crystal, space group, case, functional, remark, result, observed
C4 Hf2 Nb1 Ti1, "C2/m, no. 12", (100) plane strained biaxially by +1.6%, PET-OMat-S (machine-learned potential), -, cell volume per atom 11.9 Å3/atom, -
Ir2 O8 Ru1 Ti1, "Cmm2, no. 35", -1.6% uniaxial strain parallel to [010], SevenNet-0 (machine-learned potential), -, strain energy 2.667 meV atom⁻¹; axial stress under uniaxial loading (tensile positive) -4.929 GPa, -
Al2 In1 P3, "P3m1, no. 156", -, r2SCAN+rVV10, -, cell volume per atom 18.1 Å3/atom, -
InAl2PAs2, I-4m2, at 2 GPa, r2SCAN meta-GGA, -, cell volume per atom 23.1 Å3/atom, -
Au10CdSn, C2, +1.5% biaxial strain in the (001) plane, DFT (PBEsol), -, DOS near EF (about ±0.4 eV) 0.284 states/eV per atom; strain energy 3.381 meV atom⁻¹; ⟨σ∥⟩ (tension positive) 2.152 GPa, -
Sc2In2YN5, R3m, -, DFT (PBEsol), -, electron effective mass m* 0.35 m0, -
diindium monoxide, "Pn3̄m, no. 224", -, DFT (PBEsol), -, DOS near EF (about ±0.2 eV) 0.526 states/eV per atom; elastic stiffness constant C11 74.05 GPa; elastic stiffness constant C12 48.49 GPa; elastic stiffness constant C44 -11.79 GPa, -
ordered W₀.₇₅Mo₀.₂₅Se₂, "Pmm2, no. 25", -, DFT (PBEsol), -, calculated VBM–CBM gap 0.77 eV, -
alpha-quartz SiO2, P3221, -, DFT (PBE), doubtful: it includes the strain energy of another functional's geometry, formation energy from the elements -2.65 eV atom⁻¹, "formation enthalpy -910.7 kJ/mol (alpha quartz, single crystal, 298.15 K)"
Mo3 Re1 S8, "Imm2, no. 44", +2.4% uniaxial strain parallel to [100], DFT-LDA, -, cell volume per atom 16.9 Å3/atom, -
O2 Pb1 Se1 Zr1, "P4/mmm, no. 123", pressure: 2.5 GPa, DFT (PBEsol), -, lowest zone-centre optic mode frequency (negative when imaginary) -201.6 cm^-1, -
In1 Rb1 S2, "I4̄2d, no. 122", -, DFT (PBEsol), -, theoretical density 3.702 g/cm3; ⟨dNN⟩ 2.664 angstrom; lattice parameter a 7.362 angstrom; unit-cell parameter c 8.752 angstrom; average nearest-neighbor distance at the 4-coordinate Rb site 3.259 angstrom, -
GeSiO4, P21, -0.8% biaxial strain in the (001) plane, MACE-MPA-0 (machine-learned potential), -, strain energy 0.325 meV atom⁻¹; ⟨σ∥⟩ (tension positive) -0.416 GPa, -
SnCdO2, P4mm, -, optB88-vdW, -, calculated VBM–CBM gap 0.81 eV, -
WMoO6, Amm2, +3.38% shear strain between [010] and [001], MACE-MPA-0 (machine-learned potential), -, strain energy 1.495 meV atom⁻¹; shear stress component 1.054 GPa, -
α-quartz germanium(IV) oxide, -, "+3% (0001) biaxial strain, out-of-plane dimension fixed", LAK, -, strain energy 4.715 meV atom⁻¹; ⟨σ∥⟩ (tension positive) 2.380 GPa, -